{"compound": "Mo2S3Te", "system": "two-dimensional structure, +1.5% in-plane biaxial strain", "method": "DFT-PBE", "CBM depth below vacuum [eV]": 4.20}
{"compound": "CGT (CrGeTe3)", "system": "two-dimensional structure, at the lattice parameters of CrSiTe3", "method": "HSE03", "CBM depth below vacuum [eV]": 4.25}
{"compound": "Ni2CdBr6", "system": "two-dimensional structure, uniaxially strained in-plane by -2%, normal to a shortest lattice vector", "method": "DFT (LDA)", "CBM depth below vacuum [eV]": 5.41}
{"compound": "germanium monosulfide (GeS)", "system": "two-dimensional structure", "method": "HSE06@PBE", "CBM depth below vacuum [eV]": 3.09}
{"compound": "GeSSe", "system": "two-dimensional structure", "method": "DFT-r2SCAN", "remark": "doubtful", "CBM depth below vacuum [eV]": 5.93}
{"compound": "zinc diiodide (ZnI2)", "system": "two-dimensional structure", "method": "DFT-PBEsol", "CBM depth below vacuum [eV]": 3.20}
{"compound": "Pb2SSe", "system": "two-dimensional structure", "method": "LAK", "remark": "doubtful", "CBM depth below vacuum [eV]": 2.51}
{"compound": "indium monosulfide (InS)", "system": "two-dimensional structure, uniaxially strained in-plane by -0.75%, normal to a shortest lattice vector", "method": "DFT-PBE", "CBM depth below vacuum [eV]": 4.64}